Computed values

- w-aluminum nitride, ($\mathrm{Hf_{Al}}$–$\mathrm{V_{N}}$) defect complex, net spin 1 μB at charge -1 and 0 μB at charge -2: r2SCAN (remark: such barriers missed their lab check, and real ones can be far lower) classical electron capture barrier at charge -1 from the configuration coordinate diagram 0.00 eV, Marcus barrier for electron capture in charge state -1 0.00 eV
- HfO$_{2}$ (hafnium oxide) [Pca2$_{1}$], ($\mathrm{C_{O}}$–$\mathrm{Y_{Hf}}$) defect complex, in its lowest form at each charge: DD-r2SCAN (remark: not checked against measurements) defect relaxation volume in charge state +1 at E$_{F}$ = E$_{VBM}$ 10.7 Å^3, charge-state +1 relaxation volume, Fermi level pinned to the conduction band edge 12.5 Å^3, sensitivity of the defect formation energy to biaxial tensile strain in the (001) plane, charge state +1, electron chemical potential at the VBM -258 meV/%, formation energy change per unit tensile strain under [100] uniaxial stress, q = +1, E$_{F}$ at the valence band maximum -12 meV/%
- interfacial O vacancy in the GeO$_{2}$/Ge(001) model 2, 1.5 Å into the Ge from interface 1, total charge +1, reaction: Ge-H-Ge → Ge-Ge + H on a nearby anion: HISS + transition-state theory with a kT/h prefactor (remark: one path at one site in one model; not checked against measurements) log10 k$_{f}$ (k$_{f}$ in s⁻¹, ZPE-corrected) at 125 °C 0.6, log10 k$_{f}$ (k$_{f}$ in s⁻¹, ZPE-corrected) at 400 °C 5.9
- H/Si$_{0.5}$Ge$_{0.5}$(100)-(2×1) at a coverage of one H on each dimer atom, etch step (*Ge)(*Si)(*SiH)Ge(OH) + H2O(g) + H2O(g) → (*Ge)(*SiH)Ge(OH)2 + *SiH + H2O(g) (H2O breaking the Ge-Si back bond, with a second H2O as the proton's relay), at the Ge that starts bonded to O at 1.81, Si at 2.40, Si at 2.48 and Ge at 2.45 Å, whose 2.40 Å bond breaks, 1.22 nm² cell: HSE06-D3(BJ)//r2SCAN+rVV10 with a ωB97M-V cluster correction (remark: r2SCAN+rVV10 missed its lab check on barriers; one random arrangement of the alloy) reaction barrier measured from the adsorbed initial state 2.33 eV, saddle-point energy relative to the separated-reactant asymptote 1.41 eV, reverse barrier from the adsorbed products 1.57 eV